Computed values

DFT-r2SCAN gives TiRuIrAl [P4mm] (+3.6% biaxial strain parallel to (110), zero out-of-plane strain) a lowest optical phonon at the zone centre (negative if imaginary) of 116.9 cm⁻¹.

DFT-PBE gives CaSO4 [F-43m] (-0.5% uniaxial strain along [001]) (remark: doubtful: differences from other cells or methods may come from unequal k-meshes, smearings or other settings) a lowest optical phonon at the zone centre (negative if imaginary) of 18.03 cm⁻¹.

DFT-PBE predicts that ZrPtGe [F-43m] has a lowest optical phonon at the zone centre (negative if imaginary) of 179.8 cm⁻¹.

DFT-PBEsol predicts that Al$_{5}$InN$_{6}$ [P31m] has a lowest optical phonon at the zone centre (negative if imaginary) of 168.2 cm⁻¹, a mean electronic relative permittivity of 5.036, a long-wavelength refractive index (mean over directions) of 2.244 and a birefringence (extraordinary less ordinary index) of 0.053.

SevenNet-l3i5 (machine-learned potential) predicts that TiSe [P63/mmc] (-1.2% biaxial strain in the (0001) plane) has a lowest optical phonon at the zone centre (negative if imaginary) of 152.2 cm⁻¹.

SevenNet-l3i5 (machine-learned potential) predicts that TiNbCo$_{4}$ [F-43m] has a lowest optical phonon at the zone centre (negative if imaginary) of 58.48 cm⁻¹.

DFT-PBEsol predicts that ordered AgAl$_{0.5}$Ga$_{0.5}$S$_{2}$ [I-4] has a lowest optical phonon at the zone centre (negative if imaginary) of 35.08 cm⁻¹.

DFT-PBE gives an atomically thin sheet of ZrS$_{2}$ (at the lattice parameters of TiS$_{2}$) a lowest optical phonon at the zone centre (negative if imaginary) of 130.2 cm⁻¹.

revPBE+D3(BJ) predicts that α-SnO (-0.8% equibiaxial strain in (001)) has a lowest optical phonon at the zone centre (negative if imaginary) of 107.0 cm⁻¹.

GFN1-xTB (tight binding) predicts that ω-Ti (external pressure of 2 GPa) has a lowest optical phonon at the zone centre (negative if imaginary) of -56.79 cm⁻¹.

MACE-MPA-0 (machine-learned potential) predicts that RuAl$_{5}$ [Amm2] has a lowest optical phonon at the zone centre (negative if imaginary) of 96.80 cm⁻¹.

DFT-PBEsol predicts that ordered BaZr$_{0.5}$Ti$_{0.5}$O$_{3}$ [Fm-3m] has a lowest optical phonon at the zone centre (negative if imaginary) of 112.7 cm⁻¹, a mean electronic relative permittivity of 5.684, a long-wavelength refractive index (mean over directions) of 2.384 and a birefringence (extraordinary less ordinary index) of 0.000.